At the r²SCAN level, CaCu5-type GdFe5 (P6/mmm) shows a largest local moment of 7.41 μ_B, a μ_0M of 0.65 T, an unsigned degree of spin polarisation at E_F of 62 % and an energy of the lowest non-ferromagnetic order relative to the ferromagnetic state of -92 meV per magnetic atom. When it is measured, the saturation magnetisation is 0.45 T (hexagonal, 293 K). At the DD-RSH-CAM with spin-orbit coupling level, Zn2SeS (I-42d) shows a calculated excess of the smallest direct bandgap over the fundamental bandgap at the DD-RSH-CAM level of 0.00 eV. At the r²SCAN+rVV10 level, Ba3SbAs (Pnma) shows a total magnetic moment per atom of 0.0 μB per atom. According to r²SCAN, U4Co4GaAl (P2/m) has a D_calc of 13.66 g/cm3, a formation energy with respect to competing phases of -4 meV/atom, a cohesive energy (E_coh) of 4.99 eV atom⁻¹ and a density of states at the Fermi energy of 0.77 per eV per atom. At the HSE level, Ag4CdFe2SnO8 (C2/m) shows a total magnetic moment per atom of 0.0 μB per atom. At the r²SCAN level, Ca3Fe2Pd2As4 (C2/m) shows a largest local moment of 2.96 μ_B, a μ_0M of 0.00 T, an unsigned degree of spin polarisation at E_F of 0.00 % and an energy of the lowest non-ferromagnetic order relative to the ferromagnetic state of -47 meV per magnetic atom. At the r²SCAN+rVV10 with independent particles and G0W0's gap, at long wavelengths level, rhombohedral indium(II) selenide (gap: G0W0, wavelength: 589, thickness: 500) shows a zero-frequency IPA refractive index n(0) of 2.69 and a long-wavelength birefringence in the independent-particle approximation of 0.158. At the r²SCAN level, LuFe6Ga6 (Immm) shows a calculated band gap of 0.0 eV.